Computed values

| compound | symmetry | theory | result |
|---|---|---|---|
| Co4LaNaP4 | #123 | DFT-r2SCAN | nearest neighbours (Co–P) 2.19 Å; nearest neighbours (Na–P) 2.93 Å; nearest neighbours (La–P) 3.15 Å |
| BiIn2Pu | #123 | r2SCAN+rVV10 | nearest neighbours (In–In) 3.28 Å; nearest neighbours (Pu–Bi) 3.28 Å |
| cubic CaKF3 | - | DFT-r2SCAN | nearest neighbours (Ca–F) 2.21 Å; nearest neighbours (K–F) 3.12 Å |
| PdHgTeO6 | #163 | DFT-r2SCAN | nearest neighbours (Te–O) 1.94 Å; nearest neighbours (Pd–O) 2.00 Å; nearest neighbours (Hg–O) 2.36 Å |
| RaF4 | #166 | DFT-r2SCAN | nearest neighbours (F–F) 1.61 Å; nearest neighbours (Ra–F) 2.76 Å |
| Bi6Pd6Ca | #71 | DFT-r2SCAN | nearest neighbours (Pd–Bi) 2.91 Å; nearest neighbours (Ca–Bi) 3.15 Å |
| MgSr2Ba | #139 | DFT-r2SCAN | nearest neighbours (Sr–Mg) 3.68 Å; nearest neighbours (Ba–Mg) 3.71 Å; nearest neighbours (Sr–Sr) 4.29 Å |
| Pd12InGa3 | P4/mmm | DFT-r2SCAN | nearest neighbours (Pd–Ga) 2.73 Å; nearest neighbours (Pd–Pd) 2.73 Å; nearest neighbours (Pd–In) 2.78 Å |
| CaLuF5 | C2/c | DFT-r2SCAN | nearest neighbours (Lu–F) 2.21 Å; nearest neighbours (Ca–F) 2.37 Å |
| Ga4ZnAu3Ba2 | #115 | DFT-r2SCAN | nearest neighbours (Au–Ga) 2.65 Å; nearest neighbours (Zn–Ga) 2.65 Å; nearest neighbours (Ba–Au) 3.51 Å |
| SrAu5In | I-4m2 | DFT-r2SCAN | nearest neighbours (Au–In) 2.74 Å; nearest neighbours (Au–Au) 2.81 Å; nearest neighbours (Sr–Au) 3.16 Å |
| MnAgO2 | #63 | r2SCAN+U | nearest neighbours (Mn–O) 1.93 Å; nearest neighbours (Ag–O) 2.08 Å |
| PtNiLa2O6 | #12 | r2SCAN+U | nearest neighbours (Pt–O) 2.02 Å; nearest neighbours (Ni–O) 2.04 Å; nearest neighbours (La–O) 2.37 Å |
| InFeNb6 | #200 | DFT-r2SCAN | nearest neighbours (Nb–Nb) 2.49 Å; nearest neighbours (Nb–Fe) 2.89 Å; nearest neighbours (Nb–In) 2.94 Å |
| Co4Ca2Ge3P | #99 | DFT-r2SCAN | nearest neighbours (Co–P) 2.20 Å; nearest neighbours (Co–Ge) 2.30 Å; nearest neighbours (Ca–Co) 3.07 Å; nearest neighbours (Ca–Ge) 3.08 Å |
| Y4CAs | C2/c | r2SCAN+rVV10 | nearest neighbours (Y–C) 2.47 Å; nearest neighbours (Y–As) 2.78 Å |